Compound & System & Method & Remark & N 1s BE (vs. E$_{vac}$ of the adsorbate-free surface, one-point calibration to experiment) [eV] & ΔBE(N 1s) vs. the substrate peak [eV] & N 1s initial-state shift vs. the substrate line [eV] & Core-hole screening contribution to the N 1s BE shift relative to the substrate signal [eV] \\
\hline
β-Si3N4(0001) with 6.0 NH2 and 6.0 NH per nm² & N atom (in a molecule with no bond to the surface; bonded to 2 C and Hf; one of 4 alike) of intact adsorbed Hf(NEt2)4, coverage 0.67 per nm² & r2SCAN ΔSCF on r2SCAN+rVV10 geometries & its lab check passed, but had no case like this & 401.86 & 1.44 & 1.27 & 0.17 \\